DFT results

| Formula | Case | Method | Remark | ETS − EIS, with the adsorbed reactant as initial state [eV] |
|---|---|---|---|---|
| the reaction MoO(acac)* → Mo(acac)* + O* on Mo(111) | acac: acetylacetonate | rev-vdW-DF2 | this method missed its lab check | 0.86 |
| reaction Ru(PhEt)(chd)* → Ru(chd)* + PhEt* on Ru(10-15) | PhEt: ethylbenzene, chd: 1,3-cyclohexadiene | optB88-vdW//rev-vdW-DF2 | the same calculation in rev-vdW-DF2 missed its lab check; a bond is so stretched that an adsorbate may be little more than its pieces; the barrier may be too low, as DFT didn't follow the whole path | 0.07 |